When SrAuIn [Pnma, orthorhombic] is calculated with r2SCAN+rVV10, the average volume per atom is 26 Å³ per atom.
We ran r²SCAN on CdGa₄Sb₄S [R3m, rhombohedral] and found that its average volume per atom is 28 Å³ per atom.
We ran r2SCAN+rVV10 on AuTe₂I [Pmma, orthorhombic] and found that its Drude plasma frequency for E ∥ a is 0.58 eV, its ω_p (E ∥ b) is 1.35 eV, its intraband plasma frequency for c-axis polarisation is 0.79 eV and its ħω_p (largest principal component) is 1.35 eV.
We ran r2SCAN+rVV10 on the WRu₃(0001) surface [P6₃/mmc, hexagonal] and found that its electron work function is 4.8 eV.
We ran r2SCAN with spin-orbit coupling, by independent particles and with the shift to HSE06's gap on CdSnAsP [I212121] (gap: HSE06, wavelength: 589, thickness: 500) and found that its polarization anisotropy of the absorption onset with spin-orbit coupling is 0.03 eV, its maximum theoretical photovoltaic efficiency of a 500 nm thick absorber layer including spin-orbit coupling is 22.1 % and its ε_∞ (IPA+SOC) is 11.50.
We ran HSE06 with spin-orbit coupling where it matters, averaged at 300 K, over all directions on CaAu₂O₄ [I4₁/a, tetragonal] and found that its HSE06 mean hole effective mass m_h* is 1.89 m0.
We ran Boltzmann equation in r2SCAN+rVV10 on BaSn₂P₂ [R-3m, rhombohedral] and found that its mean phonon Γ/ω (r2SCAN, 300 K) is 0.7 %.
When Ta₂CrB₂ [P4/mbm, tetragonal] is calculated with r²SCAN, the bulk modulus is 296 GPa.
We ran r²SCAN on the Mg₂BN₂Br(001) surface [C2/c, monoclinic] and found that its surface formation energy is 0.6 J/m^2.
We ran HSE06 on SnW₂O₈ [C2/c, monoclinic] and found that its calculated band gap E_g is 4.0 eV.
When the LuCo₃Be₂(11-22) surface [P6/mmm, hexagonal] is calculated with PBEsol, the electron work function is 4.2 eV.
We ran HSE06+D3 on LiGeI₃ [Cmc2₁, orthorhombic] and found that its ω_max(Γ) in HSE06 without LO-TO splitting is 260 cm^-1, its HSE06 IR intensity ratio I_max/ΣI is 17 %, its IR intensity of the strongest mode (HSE06) is 237 km/mol per formula unit and its ΣI_IR/V (all modes, HSE06) is 8.76 km/mol per Å³.